First-principles data

formula  theory  remark  result
amorphous Al0.8B0.2O0.91N0.39 on a GaN substrate  DFT-r2SCAN  a learned potential made the glass  dielectric layer mass density 2.71 g/cm^3; high-frequency dielectric constant of the insulator 2.94
RbLaSe2(10-14) with a TeO2(101) overlayer  r2SCAN+rVV10 with HSE06 band edges  -  hole barrier from TeO2 into RbLaSe2 -1.66 eV; electron barrier from RbLaSe2 into TeO2 -0.401 eV
RuSi(110) with a PdTe(10-10) overlayer  r2SCAN+rVV10 with HSE06 band edges  this method failed a lab check: a barrier's change between two metals on one substrate  n-type barrier height 0.424 eV; p-type barrier height 0.272 eV
PrBr3(10-10)/GaAs(111)A interface, coincidence cell 2  r2SCAN+rVV10  -  shortest film–substrate distance 2.37 angstrom; interface dipole Δ -0.252 eV
P42/mnm MnO2(100) on P42/mnm GeO2(100)  r2SCAN+rVV10 with HSE06 band edges  -  hole barrier from MnO2 into GeO2 0.383 eV; electron barrier from GeO2 into MnO2 -1.59 eV
InNi/amorphous ZrO2 gate stack  DFT-r2SCAN  a learned potential made the glass  metal work function after separation from the dielectric 4.10 eV; work per unit area to separate the interface without relaxation 0.474 J/m2
R-3m RbNdSe2(0001) on F-43m InP(111)A, fit 2  r2SCAN+rVV10 with HSE06 band edges  4f levels left out  hole barrier from RbNdSe2 into InP 1.26 eV; electron barrier from InP into RbNdSe2 2.38 eV
KDyS2(10-14)/Ge(110) interface  r2SCAN+rVV10  -  ideal work of separation 0.588 J/m2; shortest film–substrate distance 2.45 angstrom; interface dipole Δ -1.47 eV
ThSe(100)/Pb2O3(10-1) interface  r2SCAN+rVV10  -  shortest film–substrate distance 1.99 angstrom; interface dipole Δ -1.64 eV
amorphous SiO2/HfO2 with an oxide layer of 75% Ta and 25% Al  DFT-r2SCAN  a learned potential made the glass  ΔVth 0.017 V; increase in total thickness (Δd) 2.98 angstrom; energy relative to the crystalline oxide, normalised per cation 0.261 eV
Cu3Sn(001)/ZrSi2(021) interface  r2SCAN+rVV10  -  ideal work of separation 1.92 J/m2; shortest film–substrate distance 2.37 angstrom; contact potential Vc -0.256 eV
Nb2Se(100)/CuGaS2(101) interface  r2SCAN+rVV10  this method failed a lab check: work of separation  ideal work of separation 1.10 J/m2